Computed values

InGaZnO4 with an amorphous structure, O atom (bonded to 3 In and 1 Ga; to 2 In and 1 Ga without the defect; 2.08 Å from the defect) at an O vacancy holding one H (charge +1; as H on metal; the missing O was bonded to 3 In and 1 Ga; nearest metals In at 1.9 Å, In at 2.1 Å, Ga at 2.4 Å, In at 2.4 Å and Ga at 3.3 Å) by r2SCAN meta-GGA (remark: not checked against measurements; a learned potential made the glass; includes a lasting rearrangement of the glass; without the cell's charged background, about 0.2 eV higher per unit of positive charge; with the core hole its sign may differ) -> initial-state O 1s binding-energy shift (relative to its element's mean in the defect-free film) 0.17 eV, initial-state O 1s binding-energy shift (relative to the same atom without the defect) 0.74 eV